{"formula": "Al3Zr", "sg": "#12", "case": "point defect V_{Al}^0 (site 2 of 3), supercell size: 32 atoms, chemical potential limit: Al-rich", "xc": "DFT-PBE", "energy of formation [eV]": 2.3}
{"formula": "Sn5Ge11", "sg": "Pmm2", "case": "neutral Sn vacancy (site 2 of 3), 32-atom cell, Sn-rich", "xc": "DFT-PBEsol", "energy of formation [eV]": 2.1}
{"formula": "Cd2Mg2Te5Zn", "sg": "#8", "case": "point defect V_{Cd}^0 (site 1 of 2), 30-atom supercell, referenced to the pure elements", "xc": "DFT-r2SCAN", "energy of formation [eV]": 3.2}
{"formula": "Cl4K2Pd", "sg": "#123", "case": "point defect V_{K}^0, 28-atom supercell, referenced to the pure elements", "xc": "optB86b-vdW", "remark": "doubtful: it includes the strain energy of another functional's geometry", "energy of formation [eV]": 4.8}
{"formula": "Ga4In2PSb5", "sg": "#6", "case": "point defect V_{Ga}^0 (site 4 of 4), 24-atom supercell, referenced to the pure elements", "xc": "PET-OMat-S (machine-learned potential)", "energy of formation [eV]": 2.1}
{"formula": "Zr3TiO8", "sg": "I-42m", "case": "neutral Ti interstitial, 24-atom cell, from the pure elements", "xc": "SevenNet-l3i5 (machine-learned potential)", "energy of formation [eV]": 1.3}
{"formula": "SSe3W2", "sg": "#2", "case": "point defect V_{S}^0, 24-atom supercell, referenced to the pure elements", "xc": "r2SCAN+D3(BJ)", "energy of formation [eV]": 3.8}
{"formula": "AsCaSbZn2", "sg": "#156", "case": "point defect V_{Zn}^0 (4-fold site), 30-atom supercell, referenced to the pure elements", "xc": "DFT-PBEsol", "energy of formation [eV]": 0.9}
{"formula": "Mg4O5Zn", "sg": "#12", "case": "point defect Zn_{Mg}^0 (site 2 of 2), 30-atom supercell, referenced to the pure elements", "xc": "DFT-PBEsol", "energy of formation [eV]": 2.9}
{"formula": "As4GaIn3", "sg": "#215", "case": "point defect As_{In}^0, 32-atom supercell, referenced to the pure elements", "xc": "PET-OMat-S (machine-learned potential)", "energy of formation [eV]": 1.4}
{"formula": "As2GaIn4P3", "sg": "#8", "case": "point defect P_{In}^0 (site 1 of 4), 30-atom supercell, referenced to the pure elements", "xc": "MACE-MPA-0+D3(BJ) (machine-learned potential)", "energy of formation [eV]": 1.6}
{"formula": "CaO4Pd3", "sg": "#223", "case": "point defect V_{O}^0, 32-atom supercell, referenced to the pure elements", "xc": "DFT-r2SCAN", "energy of formation [eV]": 3.4}